Calculated properties

r2SCAN on r2SCAN+rVV10 geometries run on Mo(110) with one threefold-site O atom per two top-layer Mo atoms (2×1 periodicity), Al atom (in C4H10AlO; bonded to O and C, and to 2 O of the surface) of reacted AlMe2(OiPr) (split into C4H10AlO (on Mo and O) and CH3 (on Mo)), surface coverage 0.89 nm⁻² (remark: other products may be lower) finished: Bader charge of Al (ground state) = 2.40 e, Bader charge of Al (with the core hole, counting its charge) = 2.70 e, adsorbate's gain of Bader electrons with the core hole (which overstates the charge transfer) = 0.47
binary-encounter-Bethe (BEB) theory on Hartree-Fock orbitals with an ωB97M-V threshold run on gaseous Ru(CO)3(N2), name: tricarbonyl(dinitrogen)ruthenium (remark: not checked against measurements; Hartree-Fock's electronic state may differ from DFT's) finished: peak total electron-impact ionization cross section = 15.7 Å², electron energy at the peak of the ionization cross section = 92 eV
RPBE//rev-vdW-DF2 run on H-transfer step from adsorbed CH2CHC(O)CHCCHC to the Ni(111) surface, CH2CHC(O)CHCCHC* → CHCHC(O)CHCCHC* + H* finished: activation barrier from the adsorbed reactant = 1.00 eV
r2SCAN + T-matrix and Boltzmann transport run on indium gallium zinc oxide (ZnInGaO4) [R3m], zinc-site tungsten (WZn), orientationally averaged, ordered configuration, +4 charge state, without scattering by free carriers (remark: this method missed its lab check on dopants that give free carriers; the defect's scattering is probably a little low; the real, disordered material conducts heat much less well) finished: lattice thermal conductivity at 300 K (1e17 defects/cm³) = 24.7 W/(m K), lattice thermal conductivity at 300 K (1e18 defects/cm³) = 24.4 W/(m K), lattice thermal conductivity at 300 K (1e19 defects/cm³) = 22.3 W/(m K), lattice thermal conductivity at 300 K (1e20 defects/cm³) = 15.1 W/(m K), lattice thermal conductivity at 300 K (1e21 defects/cm³) = 7.29 W/(m K)
ωB97X-D3(BJ) run on the gas-phase reaction Hf(N(CH3)2)4 + SiH3NHSiH3 → Hf(N(SiH3)2)(N(CH3)2)3 + HN(CH3)2, second reactant: a molecular model of an imide bridge; surface modeled: silicon nitride finished: Hf-N distance (reacting bond in the first reactant) = 2.05 Å, Hf-N Mayer bond order (reacting bond in the first reactant) = 1.04, Hirshfeld charge on the Hf in the first reactant = 0.70 e, H-N distance (reacting bond in the second reactant) = 1.01 Å, H-N Mayer bond order (reacting bond in the second reactant) = 0.91
ωB97X-D3(BJ) run on addition reaction MoO2Cl2 + HCl → MoO(OH)Cl3 in the gas phase finished: Hirshfeld charge on the Mo in the first reactant = 0.89 e, H-Cl distance (reacting bond in the second reactant) = 1.28 Å, H-Cl Mayer bond order (reacting bond in the second reactant) = 0.99
r2SCAN+rVV10//rev-vdW-DF2 run on MoCl5 adsorbed on Si-terminated tetragonal MoSi2(112) (remark: the same calculation in rev-vdW-DF2 missed its lab check; some starts fell apart, so it may be short-lived) finished: adsorption energy (negative if bound) = -3.75 eV, formation energy (against Mo(s), HCl(g) and H2(g)) = -4.52 eV
r2SCAN on r2SCAN+rVV10 geometries run on dried amorphous SiO2, with strained, exposed Si and 1.4 free OH per nm², surface Si atom (bonded to 3 O, and to F of the adsorbate; 1.2 Å below the adsorbate-free surface's top heavy atom) beside reacted F2 (split into 2 × F (on Si)), coverage 0.69 per nm² (remark: one small patch, and a learned potential made the glass; the surface is metastable, as it has a lower form; other products may be lower) finished: Bader charge of Si (ground state) = 3.22 e, Bader charge of Si (with the core hole, counting its charge) = 3.48 e
transition-state theory on r2SCAN+rVV10 run on H-containing amorphous SiBCN (8 at.% H, simulated as Si28B24N54C8H10), reaction Si-C + H2O → Si-OH + H-C of one molecule with one Si-C bond, one bond picked for low TS energy, r = 1.82 Å, attacked Si coordination: 3 N + 1 C, leaving C coordination: 1 B + 2 Si (106°, 133° to the bond) (remark: not checked against measurements; the glass is a bond-switching model; other bonds change too; this glass's gap and easiest reactions may be those of defects; the attacked bond doesn't fully break; no tunnelling or back reaction) finished: log10 of the rate constant in s⁻¹ (once the molecule is beside the bond, 400 °C) = 7.6, log10 of the rate constant in s⁻¹ (once the molecule is beside the bond, 900 °C) = 9.6
PBE0-D3(BJ)/SMD//B3LYP-D4 run on aqueous etch step in which H2O, aided by the H2PO4⁻ ion, breaks the Si-O bond of the SiO2 model cluster SiF3-OSiH3, associative pathway, 3 additional explicit waters, etchant concentration 1 mol/L (remark: this method missed its lab check; in ωB97M-V/SMD it lies below a neighboring minimum, so is no barrier from that side) finished: Gibbs energy of the second transition state relative to the separated reactants (2 H transfers, 25 °C) = -1.9 kJ/mol, Gibbs energy of the third transition state relative to the separated reactants (H transfer, 25 °C) = 8.6 kJ/mol
transition-state theory on rev-vdW-DF2//r2SCAN+rVV10 run on amorphous Si3N4 with 4.3 NH2 and 4.3 NH per nm², reaction N-[C4H8O]* + Hf(MeCp)2Me(OMe) → N-Hf(MeCp)2(OMe)* + [C4H8O]Me* (Hf(MeCp)2Me(OMe) = methoxo(methyl)bis(methylcyclopentadienyl)hafnium) at a full inhibitor layer of butanal (bound by butanal → C4H8O*; 0.9 per nm²), 1.16 nm² cell, gas at 10 Pa (remark: not checked against measurements; a structure isn't fully relaxed; from a constrained structure, not a true saddle; its edge-sharing tetrahedra may be unusually reactive; one patch of a glass that a learned potential made; the slab has a lower form; with estimated vibrations) finished: log10 of the rate constant of the reaction from the adsorbed state in s⁻¹ (250 °C) = -31.0
RPBE//rev-vdW-DF2 run on CH2C* → CH2* + C* on Si-terminated NiSi2(111) (remark: not checked against measurements) finished: reaction energy (each species adsorbed separately) = 1.42 eV
RPBE on rescaled rev-vdW-DF2 geometries run on one Ge dopant at a first-layer Ru lattice site of the Ru(10-11) slab (remark: the same calculation in rev-vdW-DF2 missed its lab check on pure metals) finished: substitution energy (Ge taken from solid Ge, Ru returned to solid Ru) = -1.58 eV, segregation energy (from the like site 4.4 Å deep, negative if this site is favored) = -1.83 eV
r²SCAN run on niobium (Nb) [Im-3m], Ca_Nb at the unstable stacking fault along the 1/2[1-11] slip path on (110) finished: Bader charge of Ca (on the site nearest the fault plane) = 1.09 e, distance from Ca to its nearest atom (on the site nearest the fault plane) = 2.942 Å, Bader charge of Ca (far from the fault) = 1.09 e, distance from Ca to its nearest atom (far from the fault) = 3.002 Å, relaxation volume (far from the fault) = 9.6 Å³
HSE run on Ge vacancy close to the interface of a Si0.75Ge0.25 epilayer pseudomorphically strained to Si(001), 3.4 Å deep in Si0.75Ge0.25 from interface 1, site coordinated by 2 Ge and 2 Si (remark: one site in one model) finished: net spin moment (charge state +1) = 1 μB, shortest distance across the vacancy, Si-Ge (charge state +1) = 3.14 Å, largest Hirshfeld spin of one atom, on Ge (charge state +1) = 0.37 μB
HSE run on O-vacancy defect near the interface of an amorphous Al2O3 film on amorphous InGaZnO4, d = 1.6 Å from interface 2 into a-InGaZnO4, first shell 2 In / 2 Zn (remark: one site in one model; shallow levels aren't counted; includes a wider rearrangement of the stack; a lower structure may be missing) finished: stable charge across the gap of amorphous InGaZnO4 = 2 e
r²SCAN run on amorphous In-Ga-Zn oxide (In:Ga:Zn = 2:1:1), O atom (neighbours Ga at 1.88 Å (which has 3 O), Zn at 2.06 Å (4 O), Zn at 2.09 Å (4 O), In at 2.30 Å (5 O); 2.35 Å from the defect) at an O vacancy (charge +1; the missing O was bonded to 1 In, 1 Ga and 1 Zn; nearest metals Ga at 1.7 Å, In at 1.9 Å, Zn at 2.0 Å, Ga at 3.2 Å and Zn at 3.5 Å) (remark: a learned potential made the glass; this form is never the stable one in HSE06) finished: net s spin on the atom (in its PAW sphere) = 0.007 electrons, net p spin on the atom (in its PAW sphere) = 0.065 electrons
HSE06 ΔSCF on r2SCAN+rVV10 geometries run on bare monoclinic ZrO2(-111), Br atom (bonded to Zr of the surface) of reacted HBr (split into Br (on Zr) and H (on O)), coverage 0.75 per nm² (remark: not checked against measurements; other products may be lower) finished: core-level Br 3d5/2 binding-energy shift (relative to Br bonded to H in gaseous HBr) = -3.78 eV
PBEsol on r2SCAN geometries run on interstitial Co in amorphous HfO2, net charge 0, mean of per-cell minimum-energy sites (remark: not checked against measurements; a learned potential made the glass; the glass settled further in some cells; an electronic state is unsure) finished: solution energy (against bulk Co) = 2.23 eV, solution energy (against a free Co atom) = -3.59 eV
r²SCAN run on fcc copper (remark: not checked against measurements) finished: electron-phonon coupling constant λ = 0.126, transport electron-phonon coupling constant λ_tr = 0.130, logarithmic average phonon energy ω_log = 18.7 meV; vs expt.: electron–phonon coupling constant 0.13 (average over Fermi surface)
harmonic transition-state theory on rev-vdW-DF2 run on the reaction acac* + CH3OH* → Hacac* + CH3O* on Rh(111), Hacac: acetylacetone (enol), acac: acetylacetonate (remark: this method missed its lab check on barriers) finished: log10 of the backward rate constant in s⁻¹ (300 °C, per site at unit coverages) = 10.3
HSE run on diamond-cubic germanium, tin–silicon complex (SnGe–SiGe), at the measured lattice, charge 0, C3v symmetry, local vibrational mode: the highest of 2, 2-fold degenerate finished: harmonic wavenumber (64-site cell, one k-point) = 403 cm-1
r²SCAN run on F-terminated Si dangling bond (Si2O≡Si-F) near the Al2O3/Si(001) interface, 0.6 Å below the upper Al2O3/Si(001) interface (interface 1), in the Si (remark: one site in one model; the site was built around H, so may be tight; a lower structure may be missing; not checked against measurements) finished: binding energy (positive if bound) relative to a free F atom (charge 0 before and after) = 5.91 eV, binding energy (positive if bound) relative to a free F atom (Fermi level at the VBM of Si) = 5.58 eV, binding energy (positive if bound) relative to a free F atom (Fermi level at mid-gap of Si) = 5.91 eV, binding energy (positive if bound) relative to a free F atom (Fermi level at the CBM of Si) = 5.82 eV
harmonic transition-state theory on RPBE//rev-vdW-DF2 run on formation of MoNCl* and HCl* from MoNCl2* and H* on the (001) facet of β-Mo2N terminated by both molybdenum and nitrogen (remark: probably too high; no saddle, and the path may rise further) finished: log10 of the forward rate constant in s⁻¹ (200 °C, per site at unit coverages) = -9.4, log10 of the forward rate constant in s⁻¹ (300 °C, per site at unit coverages) = -5.1, log10 of the forward rate constant in s⁻¹ (400 °C, per site at unit coverages) = -2.1, log10 of the backward rate constant in s⁻¹ (300 °C, per site at unit coverages) = 8.2
r²SCAN run on ordered Hf0.5Zr0.5O2 [Pc], aluminum at an interstitial site (Al_i), alloy with ordered site occupancies, in the most stable geometry found along its diffusion pathway (remark: a rival form or path lies close; not checked against measurements) finished: relaxation volume (charge +3, Fermi level at the valence band top) = 17.2 Å³, relaxation volume (charge +3, Fermi level at the conduction band bottom) = 23.5 Å³
harmonic transition-state theory on r2SCAN+rVV10//rev-vdW-DF2 run on splitting of chemisorbed CH2OH into adsorbed HCHO and a hydrogen adatom on Al-terminated θ-CuAl2(001) (remark: the same calculation in rev-vdW-DF2 missed its lab check on barriers) finished: log10 of the forward rate constant in s⁻¹ (200 °C) = 9.0, log10 of the forward rate constant in s⁻¹ (300 °C) = 9.6, log10 of the forward rate constant in s⁻¹ (400 °C) = 10.1, log10 of the backward rate constant in s⁻¹ (300 °C, per site at unit coverages) = -1.2
r2SCAN+rVV10//rev-vdW-DF2 run on the reaction Al(EtCp)Cl2* → Al(EtCp)Cl* + Cl* on Al/Ir-terminated IrAl(110) (remark: this method puts whole depositions too far uphill) finished: reaction energy (each species adsorbed separately) = 0.05 eV
LAK on r2SCAN geometries run on amorphous In-Ga-Zn oxide (In:Ga:Zn = 4:2:3), Zn atom (bonded to 4 O; 2.84 Å from the defect) at interstitial H (charge -1; as a hydroxyl; nearest metals In at 2.3 Å, Zn at 2.5 Å, In at 2.6 Å, Zn at 2.8 Å and In at 2.9 Å) (remark: such values missed their lab check; a learned potential made the glass; metals trap two of the electrons, and in HSE06 such forms are almost never as stable as charge +1; includes a lasting rearrangement of the glass) finished: quadrupole coupling C_Q of ⁶⁷Zn = 29.1 MHz
r2SCAN-D4//PBE0-D3(BJ) run on gas-phase reaction FeCp2 + NH3 → FeCp(NH2) + CpH (remark: not checked against measurements; the products need a change of spin; the barrier from the reactants' complex may be much higher) finished: activation enthalpy at 298 K (one step, from separated reactants) = 209.7 kJ/mol
RPBE run on near-interface N dangling bond with three Ga back bonds for Si3N4 on polar-oriented GaN, 0.9 Å into the GaN from interface 2, the N face, (000-1), of GaN against Si3N4, total charge 0, reaction: N• + H2 → N-H + H (remark: one path at one site in one model; the released atom ends up bonded, not free; the start is hardly a minimum; not checked against measurements) finished: reaction energy (final less initial state) = -1.05 eV
r2SCAN+rVV10//rev-vdW-DF2 run on decomposition of chemisorbed or physisorbed C2H2 to surface-bound CHC and H on Al/Sc-terminated Al3Sc(111) (remark: the same calculation in rev-vdW-DF2 missed its lab check) finished: activation barrier from the adsorbed reactant = 1.52 eV, energy of the transition state relative to the gas-phase reactant = -1.00 eV
r2SCAN+rVV10 run on a single Sn adatom on bare AlN(10-10), unreacted with the surface (remark: this method missed its lab check) finished: binding energy against the free atom (positive if bound) = 2.85 eV